First-principles data

| Formula | Symmetry | System | Method | Remark | Result |
|---|---|---|---|---|---|
| Ti2CN | I41/amd | Si on C's site, an ordered alloy | r2SCAN | not checked against measurements | solution energy (against bulk Si and diamond) 4.76 eV |
| scandium trialuminide | Pm-3m | isolated [100] wire in vacuum, 1.73 nm in diameter,, 56 atoms per unit cell, composition Al42Sc14 | r2SCAN | - | share of the bulk's bonds lost in the ideal cut (bonds of up to 3.47 Å) 17 %; share of undercoordinated atoms in the ideal cut 50 % |
| interstitial hydrogen in amorphous gallium zinc oxide (Ga:Zn = 1:2) | - | number of atoms: 156, sample index: 6, Fermi level: CBM, reference: ½H2 | HISS | a learned potential made the glass; not checked against measurements | formation energy at the most stable site (charge +1) -0.26 eV; formation energy at the most stable site (charge -1, counting only the hydride at -1) -0.51 eV |
| gaseous LaO(OH) | - | name: hydroxooxolanthanum | ωB97X-D3(BJ) | - | Hirshfeld charge on the La atom 1.00 e; Hirshfeld charge on the lone O on the central La -0.64 e; Hirshfeld charge on the hydroxo ligand -0.37 e |
| InGaZnO4 | P2/m | Hf on In's site next to a vacancy of O, with its cations ordered, on the In site with 6 O neighbours at a mean 2.19 Å and the O site with 1 Ga + 3 In neighbours at a mean 2.15 Å, net spin 0 μB at charge +3 and 1 μB at charge +2 | r2SCAN | one charge is never the lowest (negative U); the pair isn't bound at some charges; this method missed its lab check | transition level above valence band (+3/+2) 1.67 eV; transition level below conduction band (+3/+2) 0.12 eV |
| 2,2,6,6-tetramethyl-3,5-heptanedione (enol) adsorbed on α-cristobalite SiO2(101) with 4.9 single silanols per nm² | - | associative (non-dissociative) adsorption at 0.61 nm⁻² | rev-vdW-DF2//r2SCAN+rVV10 | the same calculation in r2SCAN+rVV10 missed its lab check | adsorption energy (negative if bound) -1.05 eV |
| Rh(111) surface reaction H* + Al(CH3)* → CH4* + Al* | - | - | harmonic transition-state theory on rev-vdW-DF2 | this method missed its lab check on barriers | log10 of the forward rate constant in s⁻¹ (200 °C, per site at unit coverages) -4.5; log10 of the forward rate constant in s⁻¹ (300 °C, per site at unit coverages) -1.5; log10 of the forward rate constant in s⁻¹ (400 °C, per site at unit coverages) 0.6; log10 of the backward rate constant in s⁻¹ (300 °C, per site at unit coverages) 2.9 |
| reaction Ti(N(CH3)2)4* → Ti(CH3NCH2)(N(CH3)2)3* + H* on Si-terminated C54-TiSi2(111) precovered with 8.8 Si per nm² | - | periodic surface cell of 1.82 square nanometres | harmonic transition-state theory on optB88-vdW//rev-vdW-DF2 | the same calculation in rev-vdW-DF2 missed its lab check on clean surfaces' barriers; the barrier may be far too high, as the path may not begin at the reactant's lowest pose; the search may have missed a lower arrangement of the layer; may be too fast, as any rise to the separated fragments isn't counted | log10 of the forward rate constant in s⁻¹ (200 °C) 2.8; log10 of the forward rate constant in s⁻¹ (300 °C) 4.8; log10 of the forward rate constant in s⁻¹ (400 °C) 6.2; log10 of the reaction probability per collision from the gas (300 °C) -0.9 |
| clean copper (111) surface | - | reaction Hf(OtBu)4 → C16H35HfO4* + H* (by C-H scission; Hf(OtBu)4 = tetrakis(tert-butoxo)hafnium) at a full inhibitor layer of butanethiol (bound by BuSH → C4H9S* + ½ H2; 6.1 per nm²), 1.48 nm² supercell, gas pressure 10 Pa | transition-state theory on rev-vdW-DF2//r2SCAN+rVV10 | not checked against measurements; a surface atom is drawn up, over an unknown barrier; from a constrained structure, not a true saddle; with estimated vibrations | Arrhenius activation energy of the reaction from the adsorbed state (250 °C) 4.04 eV; log10 of the rate constant of the reaction from the adsorbed state in s⁻¹ (250 °C) -27.4; log10 of the reaction probability per collision (250 °C) -44.4 |
| reaction of H2O with Si(OH)3(AsH2) in water to give Si(OH)4 and AsH3 | - | purely implicit solvation in pure water, undissociated molecules at 1 M | ωB97M-V/C-PCM//B3LYP-D4 | checked against only a few measurements | Gibbs energy of reaction at 25 °C -97.0 kJ/mol |
| reaction 54 TiAl(s) + Ti(N(CH3)2)4(g) → 27 TiAl2(s) + 4 Ti2N(s) + 12 TiH2(s) + 8 TiC(s) | - | - | rev-vdW-DF2 | this method missed its lab check, putting depositions too far uphill | electronic reaction energy -36.38 eV; reaction free energy with each gas at 1 bar (200 °C) -34.68 eV; reaction free energy with each gas at 1 bar (300 °C) -33.91 eV; reaction free energy with each gas at 1 bar (400 °C) -33.19 eV |
| cubic diamond (carbon) | - | substitutional O atom neighboring a substitutional O atom, charge -2, atom: C with 3 C at 1.45 to 1.47 Å, 2.2 Å from the defect | PBEsol ΔSCF on r2SCAN geometries | such values missed their lab check | core-level C 1s binding-energy shift (relative to the perfect crystal) -5.31 eV |
| HCl adsorbed on Ge(100)-(2×1), with one SH and one H on each dimer, and every SH on the same side of the row | - | coverage 0.78 per nm², intact | HSE06-D3//r2SCAN+rVV10 | not checked against measurements | adsorption energy (negative if bound) -0.36 eV |
| HfO2 (amorphous, 6.7 surface OH per nm²) | - | C atom (bonded to H and 2 C; one of 5 alike) of intact adsorbed benzaldehyde, adsorbed at a surface density of 0.84 × 10¹⁴ per cm² | r2SCAN+rVV10 | one small patch, and a learned potential made the glass | bond length C-H 1.08 Å; shortest bond length C-C 1.38 Å; longest bond length C-C 1.40 Å; height above the adsorbate-free surface's top heavy atom 0.2 Å |
| D0a TaNi3 | - | r²SCAN geometry, a < c < b setting | r2SCAN | - | mean Fermi velocity 3.53 ×10⁵ m/s |
| bare RuAl(110) | - | surface Ru atom (bonded to 6 Al and 4 Ru, and to Cl and Mo of the adsorbate; 0.2 Å above the adsorbate-free surface's top heavy atom) beside reacted MoOCl4 (split into Cl3MoO (on Al and Ru) and Cl (on Al and Ru)), coverage 1.00 per nm² | r2SCAN ΔSCF on r2SCAN+rVV10 geometries | its lab check passed, but had no case like this; its calibration, in a metal, may not carry over; other products may be lower | core-level Ru 3d5/2 binding energy (from the Fermi level, calibrated to one measured line) 278.89 eV |
| gaseous W(OMe) | - | name: methoxotungsten | r2SCAN-D4//ωB97X-D3(BJ) | not checked against measurements | anion vertical detachment energy 0.83 eV |
| the reaction ZrCpCl* → ZrCl* + (Cp)* on Si-terminated ZrSi2(021) (axes c < a < b) | - | - | r2SCAN+rVV10//rev-vdW-DF2 | the same calculation in rev-vdW-DF2 missed its lab check; DFT didn't follow the whole path | activation barrier from the adsorbed reactant 1.87 eV |
| hafnium zirconate | Cmmm | As interstitial defect, using elemental reference phases for the atomic chemical potentials | rev-vdW-DF2 with HSE06 band edges | a lower state may be missing; the guest may have taken a host atom's site; not checked against measurements | formation energy with Fermi level in mid gap 3.46 eV; most stable charge with Fermi level in mid gap 3 e |
| amorphous phase of In-Ga-Zn-O with 2:2:1 cation stoichiometry | - | Ga atom (bonded to 4 O; 2.27 Å from the defect) at interstitial H (charge +1; as a hydroxyl; nearest metals Ga at 2.3 Å, Ga at 2.3 Å, Zn at 2.4 Å, Zn at 2.5 Å and In at 2.6 Å) | r2SCAN | such values missed their lab check; a learned potential made the glass; includes a lasting rearrangement of the glass | quadrupole coupling C_Q of ⁷¹Ga 17.4 MHz; field-gradient asymmetry η 0.76 |
| freestanding (011)-oriented ZrO2 thin film 4 cation layers thick, cut from the ferroelectric orthorhombic Pca2_1 phase | - | c-axis polarization, per 38 Å² cell: 1 extra F⁻ on the positive side, 1 F in place of O on the negative side | r2SCAN+rVV10 | not checked against measurements | surface stress along the cell's 5.27 Å edge (positive if tensile) -0.66 N/m; surface stress perpendicular to the cell's 5.27 Å edge (positive if tensile) 3.30 N/m; magnitude of the shear surface stress along the cell's 5.27 Å edge 0.05 N/m |
| Sb-for-Se substitution in a freestanding 1T-phase PtSe2 monolayer | - | - | HSE06 | such sites, shapes and spins missed their lab check | net spin moment (charge +1) 2 μB; distance from the Sb atom to its nearest neighbour, Pt (charge +1) 2.66 Å; Bader charge of the Sb atom (charge +1) 0.79 e; net spin moment (charge 0) 1 μB; distance from the Sb atom to its nearest neighbour, Pt (charge 0) 2.61 Å; Bader charge of the Sb atom (charge 0) 0.74 e |
| Mo(110) surface carrying 1.2 adsorbed sulfur atoms per nm², with no termination before adsorption | - | in-plane supercell area: 0.84 nm2 | r2SCAN+rVV10 | - | mean Bader charge (added S bonded to 4 Mo) -0.90 e; mean S-Mo bond length (added S bonded to 4 Mo) 2.566 Å |
| clean cobalt (0001) surface | - | full inhibitor layer of aniline (bound by aniline → C6H6N* + ½ H2), grafting density 2.0 molecules/nm², 1.47 nm² simulation cell | r2SCAN+rVV10 | this method missed its lab check on layers' densities and losses | mean reaction energy per molecule -1.33 eV; reaction energy of putting back the most weakly held molecule -1.34 eV |